Q: What does r2SCAN give for P at the [1-210](10-13) STGB in hcp Ru (tilt axis [1-210], boundary plane (10-13)) (replacing the least crowded ruthenium atom, one solute atom for every 0.67 nm²) (remark: this method missed its lab check)?
A: The energy change on moving the solute from a substitutional site in bulk Ru to the segregation site is -0.12 eV.